Calculated properties

ordered Mg0.5Zn0.5Ag (No. 225), Ga_Mg center, 1 in every 8 substituted
functional: DFT-r2SCAN
density of states within about 0.4 eV of the Fermi level: 0.252 states/eV per atom

K2MgGeS4 (No. 121), (100)-oriented surface, 11.4 Å slab
functional: DFT-HSE06
calculated smallest direct gap: 4.082 eV

Ti5CuSb2 (No. 15), Sb_Cu× center, 32-atom supercell, referenced to the pure elements
functional: r²SCAN+D3(BJ)+SOC
remark: doubtful: it includes the strain energy of another functional's geometry
formation energy: -1.85 eV

Mo2Sn2SeS7 (No. 6)
functional: PET-OMAD-S (machine-learned potential)
remark: doubtful: it includes the strain energy of another functional's geometry
energy of mixing from MoSnS4 and MoSnSe4 in the Pmmn structure: 0.615 meV/atom

CrTiHfN3 (No. 156)
functional: OFR2
remark: not the ground state
calculated band gap: 0.00 eV

MgZnCd2O4 (No. 47)
functional: SevenNet-0 (machine-learned potential)
formation energy: -1.43 eV/atom

TiTa4Nb5 (P4/mmm)
functional: HSEsol+SOC
density of states within about 0.2 eV of the Fermi level: 1.270 states/eV per atom

kotulskite (PdTe) (P63/mmc), Mg substituting for Pd, 1 in 16
functional: DFT-PBEsol
density of states within about 0.4 eV of the Fermi level: 0.500 states/eV per atom

LaCuOTe (No. 129), V_La× center, 32-atom supercell, referenced to the pure elements
functional: DFT-PBEsol
formation energy: 6.94 eV

W4C3 (No. 166)
functional: PET-OMat-S (machine-learned potential)
volume: 11.4 Å³/atom

ordered Zr1.25Ti0.75O (No. 8)
functional: TM
remark: doubtful: it includes the strain energy of another functional's geometry
formation energy: -1.83 eV/atom

TiPt4S3Se7 (No. 156), P_S center (site 1 of 3), 1 in every 9 substituted
functional: PET-MAD-S 1.6 (machine-learned potential)
remark: doubtful: it includes the strain energy of another functional's geometry
substitution energy: 0.63 eV